Q: What does GGA-PBE give for Fe4Ni [C2/m, monoclinic] (-1.5% biaxial strain in the (100) plane)?
A: The density of states at the Fermi energy is 0.819 states/eV per atom, the spin polarization near E_F is -21.30 %, the largest local magnetic moment (spin contribution) is 2.422 μB, the strain energy is 3.939 meV/atom and the half-trace of the in-plane stress tensor (compression negative) is -4.084 GPa.

Task: estimate the r²SCAN result for Pb2HfNbO6 [P4/mmm, tetragonal].
Answer: density of states at the Fermi energy 0.429 states/eV per atom

Task: estimate the GGA-PBEsol result for Pb2BiPO6 [P4/mmm] (on the lattice of Pb2BiVO6).
Answer: density of states at the Fermi energy 0.184 states/eV per atom

Q: What does r²SCAN give for La2TiFeO6 [P4/mmm, tetragonal] (at 5 GPa)?
A: The density of states at the Fermi energy is 0.314 states/eV per atom and the spin polarization near E_F is -43.22 %.

Task: estimate the GGA-PBE result for InGaAsSb [R3m, rhombohedral] (+2% biaxial strain in the (10-10) plane).
Answer: density of states at the Fermi energy 0.105 states/eV per atom

Q: What does GGA-PBEsol give for NiAs-type CuSn?
A: The density of states at the Fermi energy is 0.328 states/eV per atom and the average Fermi velocity is 11.40 10⁵ m/s.

Task: estimate the r2SCAN+D3(BJ)-ATM+SOC result for ZrTaNbVC4 [R3m, rhombohedral] (+3% biaxial strain in the (0001) plane, other dimensions held).
Answer: density of states at the Fermi energy 0.457 states/eV per atom

Task: estimate the LDA (VWN) result for Ta3Pt3Ge2Si [P-6] (on the lattice of Ta3Co3Ge2Si).
Answer: density of states at the Fermi energy 0.649 states/eV per atom

Q: What does GGA-PBE give for Ga3SbN4 [P3m1, trigonal]?
A: The density of states at the Fermi energy is 0.381 states/eV per atom.

Q: What does GGA-PBE give for PtAg2Au3 [P4mm, tetragonal]?
A: The density of states at the Fermi energy is 0.344 states/eV per atom.

Q: What does r²SCAN give for InBSbAs [R3m, rhombohedral]?
A: The density of states at the Fermi energy is 0.301 states/eV per atom.

Q: What does WC give for RhSn [P6_3/mmc, hexagonal]?
A: The density of states at the Fermi energy is 0.363 states/eV per atom and the average Fermi velocity is 7.911 10⁵ m/s.

Task: estimate the revPBE result for HfTa2 [Fd-3m, cubic] (on the lattice of HfV2).
Answer: density of states at the Fermi energy 1.706 states/eV per atom

Q: What does GGA-PBE give for L12 Pt3In [Pm-3m, cubic] (+1.6% biaxial strain in the (111) plane, other dimensions held)?
A: The density of states at the Fermi energy is 0.899 states/eV per atom, the average Fermi velocity is 3.603 10⁵ m/s, the strain energy is 11.71 meV/atom and the half-trace of the in-plane stress tensor (compression negative) is 6.552 GPa.

Task: estimate the r²SCAN result for SrNbO3 [Pm-3m, cubic] (on the lattice of SrTiO3).
Answer: density of states at the Fermi energy 0.215 states/eV per atom

Task: estimate the rev-vdW-DF2 result for RuRh [P2/m, monoclinic] (+2.25% biaxial strain in the (010) plane, other dimensions held).
Answer: density of states at the Fermi energy 1.198 states/eV per atom